Computed values

| Compound | Case | Theory | Remark | Result |
|---|---|---|---|---|
| aqueous [Cu(CH5N)(H2O)3]⁺ | roughly seesaw, singlet, ligand bound by 1 amine N; ligand, in any protonation state: methylamine | B3LYP-D4/C-PCM with 12 explicit outer waters | - | ⟨r(Cu–N_amine)⟩ 1.980 Å; mean bond length ⟨Cu–O_w⟩ 2.278 Å; H-bond count with outer waters (solute as donor) 7; number of hydrogen bonds accepted from outer-sphere water molecules 3 |
| Mo(110) surface with a 1/2 ML (2×1) oxygen overlayer in threefold sites | Al atom (bonded to O and 2 C, and to O of the surface) of intact adsorbed AlMe2(OiPr), θ = 0.89 nm⁻² | PBEsol ΔSCF on r2SCAN+rVV10 geometries | not checked against measurements; at best metastable, as a reacted form is lower | core-level Al 2p3/2 binding-energy shift (relative to Al bonded to O and 2 C in gaseous AlMe2(OiPr), after adding the adsorbate-free surface's work function) -1.13 eV |
| gaseous RuI(CO)4 | name: tetracarbonyliodoruthenium | ωB97M-V//ωB97X-D3(BJ) | - | ground-state 2S + 1 value 2 |
| interstitial F in amorphous InGaZnO4 of low density (5.24 g/cm³) | at a site where it rests at charge -1 as a fluoride ion, with F bonded to Zn at 1.96 Å, Zn at 2.07 Å, Fermi level at the conduction band minimum, against ½F2 | DD-PBE0 | a learned potential made the glass; not checked against measurements; one site in one model | formation energy of the defect in the -1 charge state -3.96 eV |
| amorphous In-Ga-O with In:Ga = 1:1 | O atom (bonded to 2 In and 1 Ga; 2.35 Å from the defect) at interstitial H (charge +1; as a hydroxyl; nearest metals Ga at 2.5 Å, Ga at 2.6 Å, In at 2.7 Å, In at 3.0 Å and In at 3.0 Å) | LAK on r2SCAN geometries | such values missed their lab check; a learned potential made the glass | ¹⁷O quadrupolar coupling constant C_Q 3.04 MHz |
| methylated a-SiO2 slab modeling SiOCH, bearing 2.8 Si-CH3 groups and 1.4 OH groups per nm² | reaction O-H* + AlEt3 → O-AlEt2* + C2H6 (AlEt3 = triethylaluminium) at a full inhibitor layer of (dimethylamino)trimethylsilane (bound by SiMe3(NMe2) + H* → SiC3H9* + C2H7N; 0.7 per nm²), at a gas pressure of 10 Pa, in a 1.45 nm² simulation cell | transition-state theory on optB88-vdW//r2SCAN+rVV10 | not checked against measurements; one patch of a glass that a learned potential made; the slab may have a lower form; with estimated vibrations | log10(net TOF / s⁻¹) at 150 °C, without competing reactions -7.2; log10(net TOF / s⁻¹) at 250 °C, without competing reactions -6.3; log10(net TOF / s⁻¹) at 350 °C, without competing reactions -5.6 |
| SOCl2 adsorbate on non-crystalline HfO2 with an areal density of 6.7 OH groups per nm² | coverage 0.84 per nm², reacted: split into SO2Cl (with O from the surface, on Hf) and Cl (on Hf), 1 S-Cl bond opened | RPBE-D3//r2SCAN+rVV10 | not checked against measurements; one small patch, and a learned potential made the glass; other products may be lower | E_ads for reactive adsorption from the gas phase (negative if exothermic) -1.40 eV |
| CHCHCO* fragmentation step giving C2H2* + CO* on an Rh(211) slab | - | r2SCAN+rVV10//rev-vdW-DF2 | the same calculation in rev-vdW-DF2 missed its lab check; the slab's lower magnetic state isn't used | barrier height from the adsorbed reactant to the transition state 0.43 eV |